## a-Al₂O₃ functionalized with OH at 7.2 groups/nm², C atom (bonded to 2 H and 2 C) of intact adsorbed (3-aminopropyl)triethoxysilane, adsorption density 0.45 nm⁻²
r2SCAN+rVV10 results
remark: one small patch, and a learned potential made the glass; the surface is metastable, as it has a lower form
carbon–hydrogen bond length: 1.09 Å
shortest C–C bond length: 1.52 Å
C-C bond length (max): 1.54 Å
height above the topmost non-hydrogen atom of the adsorbate-free surface: 0.7 Å

## SiO₂(101) (α-cristobalite, single SiOH: 4.9 nm⁻²), C atom (in C7H9MgO3; bonded to H and 2 C; C-C 1.37 to 1.50 Å) of the adsorbed product of the step O-Mg(EtCp)* + O3 → O-Mg(EtCpO3)* (earlier: Mg(EtCp)2 binds at O-H and loses EtCp as EtCpH), adsorption density 0.61 nm⁻²
r2SCAN+rVV10 results
remark: the product may have lower forms
carbon–hydrogen bond length: 1.08 Å
height above the topmost non-hydrogen atom of the adsorbate-free surface: 2.1 Å

## hydroxylated m-HfO₂(1̄11) with 2.3 terminal OH, 2.3 bridging OH and 2.3 H₂O per nm², C atom (bonded to H and 2 C, and to Hf of the surface) of intact adsorbed hexafluoroacetylacetone (enol), adsorption density 0.76 nm⁻²
r2SCAN+rVV10 results
remark: at best metastable, as a reacted form is lower; a bond of the surface opens
carbon–hydrogen bond length: 1.08 Å
shortest C–C bond length: 1.38 Å
C-C bond length (max): 1.51 Å
interatomic distance of the C-Hf bond (adsorbate to substrate): 2.57 Å
height above the topmost non-hydrogen atom of the adsorbate-free surface: 0.6 Å